DFT results

formula & case & theory & remark & result \\
\hline
monoclinic ZrO$_{2}$(-111), hydroxylated (4.5 bridging OH per nm²) & reaction OH* + BuSH → SBu* + H2O (BuSH = butanethiol), 1.33 nm² slab cell, gas phase at 10 Pa & transition-state theory on HSE06-D3(BJ)//r²SCAN+rVV10 & r2SCAN+rVV10 missed its lab check on sticking probabilities; no saddle was found & log10 of the reaction probability at 250 °C 0.0 \\
aqueous conversion of [BiF4(H2O)]⁻ (distorted square pyramidal, singlet) to [BiF4]⁻ (seesaw, singlet) & H₂O(l) used to balance the equation & LC-ωPBE-D3(BJ)/SMD//B3LYP-D4 with no outer waters & not checked against measurements & standard Gibbs energy change (ΔG°, 25 °C) -9.2 kJ/mol \\
amorphous InGaO_x (In/Ga = 1/5) & Ga atom (with a share of the trapped electrons; neighbours O at 1.85, 1.86 and 1.87 Å; nearest metal In at 2.48 Å; 4.38 Å from the defect) at interstitial H (charge -1; as a hydroxyl; nearest metals Ga at 2.3 Å, Ga at 2.4 Å, In at 2.6 Å, Ga at 2.8 Å and Ga at 3.0 Å) & LAK on r²SCAN geometries & such values missed their lab check; a learned potential made the glass; metals trap two of the electrons, and in HSE06 such forms are almost never as stable as charge +1; the sign means little, as η is near 1 & ⁷¹Ga QCC (C_Q) -19.2 MHz; electric field gradient asymmetry parameter 1 \\
IrAl(110)/WC-type TaN(0001) CSL heterointerface (Ta-terminated TaN) with interstitial H & interfacial solute density of one atom per 1.14 nm², 9:16 surface cells in coincidence at 5.9°, TaN side strained by -0.4% and -4.2% & RPBE & the same calculation in r2SCAN missed its lab check; an idealized interface, with no sites tried inside the TaN; the conductor would break within itself first & Rice-Wang change in work of separation per solute atom, solute on the IrAl fracture surface (negative if embrittling) -0.76 eV \\